- a-SiCN:H with 39 at.% H (modeled as Si36N22C28H54), reaction Si-N + CH3OH → Si-OCH3 + H-N of one molecule with one Si-N bond, one reaction site chosen for its low-lying saddle point, scissile bond 1.75 Å, target Si with a first shell of 1 H and 3 N, leaving N shared by 3 Si at 113° and 122° to the scissile bond: r²SCAN+rVV10 (remark: this method missed its lab check on reaction energies; the glass is a bond-switching model) G(products) − G(reactants) at 25 °C with each gas at 1 bar 0.25 eV, G(products) − G(reactants) at 400 °C with each gas at 1 bar 0.89 eV, G(products) − G(reactants) at 900 °C with each gas at 1 bar 1.70 eV
- amorphous SiO2 of ordinary density, built by bond switching, reaction Si-O + HF → Si-F + H-O of one molecule with one Si-O bond, at one 1.62 Å bond picked for a low transition state, with the attacked Si bonded to 4 O, and the leaving O to 2 Si at an angle of 122° to the bond: r²SCAN+rVV10 (remark: this method missed its lab check on reaction energies; the glass is a bond-switching model; the attacked bond doesn't fully break) G(products) − G(reactants) at 25 °C with each gas at 1 bar -0.06 eV, G(products) − G(reactants) at 400 °C with each gas at 1 bar 0.54 eV, G(products) − G(reactants) at 900 °C with each gas at 1 bar 1.30 eV